[hybrid DFT (HSE06)] SbTeY₂ (space group #123), Bi-on-Sb substitution, 1 out of 8 (remark: doubtful): density of states within about 0.4 eV of the Fermi level = 0.307 states/eV per atom